Q: What does HSE06 ΔSCF on r2SCAN+rVV10 geometries give for a surface Zn atom (bonded to 4 O; 1.3 Å below the adsorbate-free surface's top heavy atom; one of 4 alike) beside intact adsorbed HfCp(NMe2)3 on hydroxylated w-ZnO(0001) with a bridging OH coverage of 5.6 nm⁻² (surface concentration Γ = 0.92 nm⁻²) (remark: its lab check passed, but had no case like this; the slab has an unscreened polarization field; partly dissociated, with a bond stretched by over 18%; the slab's own field lowers the top's lines by roughly 0.2 eV against the substrate's; its calibration, in a metal, may not carry over; a bond of the surface opens; less sure, as electrons probably drifted into a level that the hole pulls down)?
A: The Zn 2p3/2 binding energy (referenced to the vacuum level of the adsorbate-free surface, calibrated to one measured line) is 1024.68 eV.

Q: What does PBEsol give for amorphous Zr3Al (melt-quenched) (remark: a learned potential made the glass)?
A: The density (ρ) is 5.97 g/cm³ and the volume change from the Pm-3m crystal with as many atoms (uncertain by 0.5 points or more) is 3.0 %.

Q: What does HSE06 give for an Ir-on-Ga substitution (IrGa) in GaN (gallium(III) nitride) (charge -1, spin 3/2, about C3v symmetry, nucleus: Ga with 4 N at 1.90 to 1.96 Å, 3.19 Å from the atom with the most spin, mean of 6 alike) (remark: the isotropic part lacks core polarization)?
A: The ⁶⁹Ga A-tensor eigenvalue of least magnitude is -0.44 MHz, the middle principal value of A(⁶⁹Ga) by magnitude is -1.76 MHz and the largest-magnitude principal value of the ⁶⁹Ga hyperfine tensor is -2.95 MHz.

Q: What does r2SCAN on HSE06 geometries give for Se on O's site in monoclinic ZrO2 (space group P21/c) (charge +3, spin 1/2, on the O site with 3 Zr at a mean 2.09 Å, about C1 symmetry, nucleus: Zr with 6 O at 2.03 to 2.33 Å and 1 Se at 2.98 Å, 2.98 Å from the atom with the most spin) (remark: this charge is never the stable one; the isotropic part is numerically unsure by about 3 MHz; the isotropic part lacks core polarization; in a test radical the isotropic part was over 25% off the all-electron value)?
A: The a_iso(⁹¹Zr) is -8.28 MHz.

Q: What does r2SCAN give for an O atom (bonded to 1 In and 3 Zn; 2.76 Å from the defect) at interstitial H (charge -1; as a hydroxyl; nearest metals Ga at 2.5 Å, Zn at 2.5 Å, In at 3.0 Å, In at 3.0 Å and Ga at 3.0 Å) in amorphous In-Ga-Zn oxide (In:Ga:Zn = 1:3:6) (remark: not checked against measurements; a learned potential made the glass; it may ionize in a larger cell; metals trap two of the electrons, and in HSE06 such forms are almost never as stable as charge +1; without the cell's charged background, about 0.2 eV higher per unit of positive charge; with the core hole its sign may differ)?
A: The initial-state O 1s core-level binding energy shift relative to the O average in the defect-free film is -0.42 eV and the initial-state ΔBE(O 1s) vs. the same atom without the defect is -0.13 eV.

Task: estimate the RPBE result for a single Au adatom at an A step (with a square microfacet) of Zr(0001) (remark: the same calculation in r2SCAN+rVV10 missed its lab check on barriers; the program warned about an electronic state; the slab's magnetism may be an artefact).
Answer: energy barrier for adatom hops across the upper terrace 0.168 eV, diffusion barrier for hopping along the lower step edge 0.366 eV, step-descent barrier by hopping, from the upper step edge 0.330 eV, Ehrlich–Schwöbel barrier via hopping (saddle-point energy at the step minus that on the terrace) 0.355 eV, step-edge exchange barrier for downward transport, referenced to the adatom at the upper edge 0.506 eV and ES barrier for descent by exchange, E_saddle(step) − E_saddle(terrace) 0.531 eV

Task: estimate the PBEsol result for the band of the symmetric Ru-O stretch of O bonded to three Ru (the lower in wavenumber of 2 such; one mode per cell) at the reacting site after the step RuO4 → RuO3* + O* on clean Ru(0001) (lateral cell size 1.0 nm²) (remark: not checked against measurements; the product may have lower forms).
Answer: per-cell infrared absorption intensity for light polarized normal to the surface 1.5 km/mol

Task: estimate the RPBE on rescaled r2SCAN geometries result for S interstitial migration in hexagonal TaN (tantalum mononitride) (space group P-6m2) (stable configuration: substitutional S on the N sublattice plus the ejected N atom) (remark: not checked against measurements; the small cell strains the interstitial, raising its energy; the small cell strains the saddle, raising its energy; a lower path may have been missed).
Answer: E_m (3D diffusion, without ZPE) 5.69 eV and migration energy E_m for three-dimensional diffusion including r2SCAN ZPE 5.69 eV